Task: estimate the r²SCAN+D3(BJ) result for cadmium(II) chloride (CdCl2) in P42/nmc (remark: doubtful: the cell is unstable against strain in DFT).
Answer: single-crystal elastic constant C11 48.78 GPa, single-crystal elastic constant C12 62.17 GPa, single-crystal elastic constant C13 25.55 GPa, single-crystal elastic constant C33 28.52 GPa and single-crystal elastic constant C44 -1.31 GPa